DFT results

Task: estimate the DFT (PBEsol) result for a (100)-oriented tetragonal CdTi surface (space group P4/nmm, No. 129) (5.7 Å film).
Answer: surface energy 1.4 J/m2

Task: estimate the SevenNet-l3i5+D3(BJ) (machine-learned potential) result for a (100)-oriented tetragonal LiBaTeF surface (space group P4/nmm, No. 129) (4.5 Å film).
Answer: surface energy 0.6 J/m2

Q: What does r2SCAN+SOC give for a (11-20)-oriented rhombohedral RuW surface (space group R-3m, No. 166) (4.1 Å film) (remark: doubtful: it includes the strain energy of another functional's geometry)?
A: The surface energy is 2.9 J/m2.

Q: What does DFT (PBEsol) give for the (010) surface of orthorhombic NiGe (nickel germanide) (space group Pmmn, No. 59) (5.0 Å film) (remark: doubtful: it includes the strain energy of another functional's geometry)?
A: The surface energy is 1.4 J/m2.

Task: estimate the r2SCAN+D4 result for a (010)-oriented monoclinic GaAl₂Li₃O₆ surface (space group C2/m, No. 12) (4.3 Å film).
Answer: surface energy 2.5 J/m2

Q: What does r2SCAN+rVV10 give for a (110)-oriented cubic Mo₂WTa surface (space group Fm-3m, No. 225) (9.0 Å film) (remark: doubtful: it includes the strain energy of another functional's geometry)?
A: The surface energy is 3.4 J/m2.

Q: What does r2SCAN meta-GGA give for a (110)-oriented tetragonal Al₂NiRu surface (space group P4/mmm, No. 123) (12.6 Å film)?
A: The surface energy is 2.2 J/m2.

Task: estimate the PBEsol+U result for a (11-20)-oriented rhombohedral ordered ZnSe₀.₄Te₀.₆ surface (space group R3m, No. 160) (8.4 Å film) (remark: doubtful: it includes the strain energy of another functional's geometry).
Answer: surface energy 0.3 J/m2

Task: estimate the MACE-MPA-0 (machine-learned potential) result for a (10-10)-oriented rhombohedral FeCo surface (space group R-3m, No. 166) (4.3 Å film).
Answer: surface energy 2.2 J/m2

Task: estimate the r2SCAN meta-GGA result for the (100) surface of tetragonal WP (tungsten phosphide) (space group I4₁md, No. 109) (8.0 Å film) (remark: doubtful: it includes the strain energy of another functional's geometry).
Answer: surface energy 2.4 J/m2

Task: estimate the r2SCAN meta-GGA result for the (11-20) surface of Mg2SSe (space group R-3m) (7.5 Å film) (remark: doubtful: it includes the strain energy of another functional's geometry).
Answer: surface energy 0.8 J/m2

Q: What does MACE-MPA-0 (machine-learned potential) give for the (110) surface of cubic CdO (cadmium(II) oxide) (space group F-43m, No. 216) (9.0 Å film)?
A: The surface energy is 0.7 J/m2.
Experimentally, CdO (Fm-3m) has a mean surface energy of 0.5 J/m² (rough surface enthalpy from heat of dissolution of powder, heat of solution calorimetry).

Task: estimate the DFT (PBE) result for a (10-10)-oriented hexagonal ZnMg₂ surface (space group P-62m, No. 189) (4.6 Å film).
Answer: surface energy 0.8 J/m2

Task: estimate the r2SCAN meta-GGA result for a (100)-oriented monoclinic ordered TiSi₀.₅Ge₀.₅ surface (space group C2/m, No. 12) (4.4 Å film) (remark: doubtful: it includes the strain energy of another functional's geometry).
Answer: surface energy 0.9 J/m2

Q: What does DFT (PBE) give for a (100)-oriented orthorhombic NiCoSi₂ surface (space group Pmn2₁, No. 31) (6.3 Å film)?
A: The surface energy is 2.0 J/m2.

Task: estimate the MEAM (force field) result for a (110)-oriented rock-salt titanium mononitride surface (10.5 Å film).
Answer: surface energy 2.6 J/m2